Computed values

## reaction MoCl5* + H* → MoCl4* + HCl* on Mo(321) precovered with 10.8 H per nm², cell cross-section 1.11 nm^2
harmonic transition-state theory on r²SCAN+rVV10//rev-vdW-DF2 results
remark: the same calculation in rev-vdW-DF2 missed its lab check on clean surfaces' barriers; the layer rearranges into a higher form than its reference, and a lower one may exist; it may split as it lands; only an estimate, as no saddle converged; may be too fast, as any rise to the separated fragments isn't counted
log10 of the forward rate constant in s⁻¹ at 200 °C, per site at unit coverages: -4.8
log10 of the forward rate constant in s⁻¹ at 300 °C, per site at unit coverages: -1.2
log10 of the forward rate constant in s⁻¹ at 400 °C, per site at unit coverages: 1.3

## the reaction CH2CHC(CCH)CHC* + O* → CHCHC(CCH)CHC* + OH* on Ru(10-15)
harmonic transition-state theory on rev-vdW-DF2 results
remark: this method missed its lab check on barriers
log10 of the forward rate constant in s⁻¹ at 200 °C, per site at unit coverages: -3.7
log10 of the forward rate constant in s⁻¹ at 300 °C, per site at unit coverages: -0.7
log10 of the forward rate constant in s⁻¹ at 400 °C, per site at unit coverages: 1.4
log10 k_b (s⁻¹ per site, unit coverages) at 300 °C: 2.0